{"compound": "1T-hafnium disulphide", "system": "germanium replacing sulfur, 5.56% Ge doping", "method": "LDA", "calculated gap between the highest occupied and lowest unoccupied levels [eV]": 0.000}
{"compound": "Sn2Si2Ge3", "space_group": "Cm", "system": "phosphorus replacing silicon (site 2 of 4), substituted fraction x = 1/12", "method": "r2SCAN", "calculated gap between the highest occupied and lowest unoccupied levels [eV]": 0.000}